ScF3(100) at its fivefold site, reaction Sc(NMe2)3* → Sc vacancy + Sc(NMe2)3(g) at a top Sc atom (originally bonded to 5 F), 1.62 nm² cell
functional: RPBE//r2SCAN+rVV10
remark: not checked against measurements; a state may be metastable; includes a rearrangement of the surface; the vacancy's form may be peculiar to r2SCAN+rVV10
desorption energy of the etch product: 2.96 eV

SnF4(001) surface, reaction Sn(CH3COO)4* → Sn vacancy + Sn(CH3COO)4(g) at a top Sn atom (originally bonded to 6 F), 1.65 nm² cell
functional: RPBE//r2SCAN+rVV10
remark: not checked against measurements
desorption energy of the etch product: 0.78 eV

fluorinated (-111) facet of m-HfO2 carrying 18.3 F per square nanometre, reaction Hf(tfac)2* + 2 F* → Hf vacancy + HfF2(tfac)2(g) (tfac = trifluoroacetylacetonate) at a top Hf atom (originally bonded to 6 F; already out on the surface, 6.3 Å from its lattice site), in a rebuilt form of the surface, 1.31 nm² cell
functional: ωB97M-V//r2SCAN+rVV10
remark: not checked against measurements; crowded by its periodic images; the surface has many rebuilt forms, and lower ones may exist; the surface is metastable, as it has a lower form
desorption energy of the etch product: 3.86 eV

fluorinated anatase TiO2(101), with 10.3 F per nm², reaction Ti(Me2amd)3* + F* → Ti vacancy + TiF(Me2amd)3(g) (Me2amd = N,N'-dimethylacetamidinate) at a top Ti atom (originally bonded to 4 O and 2 F), 1.16 nm² cell
functional: RPBE//r2SCAN+rVV10
remark: not checked against measurements; a state may be metastable; crowded by its periodic images
desorption energy of the etch product: -0.64 eV

CoCl2(10-14) plus one CoCl2 unit, reaction Co(N2H4)* + 2 Cl* → CoCl2(N2H4)(g) at the added Co atom (originally bonded to 4 Cl), 1.49 nm² cell
functional: RPBE//r2SCAN+rVV10
remark: not checked against measurements; its electronic state is in doubt
desorption energy of the etch product: 0.68 eV

LaCl3(10-10) surface, reaction La(N2H4)2* + 3 Cl* → La vacancy + LaCl3(N2H4)2(g) at a top La atom (originally bonded to 8 Cl), 1.96 nm² cell
functional: HSE06-D3(BJ)//r2SCAN+rVV10
remark: not checked against measurements; a state may be metastable
desorption energy of the etch product: 4.59 eV

CuCl(110) surface, reaction Cu(OiPr)* → Cu vacancy + Cu(OiPr)(g) at a top Cu atom (originally bonded to 3 Cl), 1.60 nm² cell
functional: RPBE//r2SCAN+rVV10
remark: not checked against measurements; the whole slab distorted, so it may not be the real surface
desorption energy of the etch product: 1.64 eV

MnCl2(10-14) surface, reaction Mn(N2H4)* + 2 Cl* → Mn vacancy + MnCl2(N2H4)(g) at a top Mn atom (originally bonded to 5 Cl), 1.58 nm² cell
functional: HSE06-D3(BJ)//r2SCAN+rVV10
remark: not checked against measurements
desorption energy of the etch product: 2.96 eV

CdF2(111) surface, reaction Cd(TMEDA)* + 2 F* → Cd vacancy + CdF2(TMEDA)(g) (TMEDA = tetramethylethylenediamine) at a top Cd atom (originally bonded to 7 F), 1.50 nm² cell
functional: HSE06-D3(BJ)//r2SCAN+rVV10
remark: not checked against measurements
desorption energy of the etch product: 4.08 eV

α-AlF3(01-12) at its sixfold-coordinated site, reaction Al(tfac)2* + F* → Al vacancy + AlF(tfac)2(g) (tfac = trifluoroacetylacetonate) at a top Al atom (originally bonded to 6 F), 1.92 nm² cell
functional: r2SCAN+rVV10
remark: not checked against measurements; a state may be metastable
desorption energy of the etch product: 6.15 eV

β-ZrF4(-111), reaction ZrH2* + 2 F* → Zr vacancy + ZrH2F2(g) at a top Zr atom (originally bonded to 6 F), 1.80 nm² cell
functional: HSE06-D3(BJ)//r2SCAN+rVV10
remark: not checked against measurements
desorption energy of the etch product: 2.83 eV

fluorinated rutile SnO2(110), with 9.3 F per nm², reaction Sn(PMe3)* + 4 F* → Sn vacancy + SnF4(PMe3)(g) at a top Sn atom (originally bonded to 5 O and 1 F), 1.29 nm² cell
functional: r2SCAN+rVV10
remark: not checked against measurements; a state may be metastable; sensitive to the slab's thickness
desorption energy of the etch product: 4.92 eV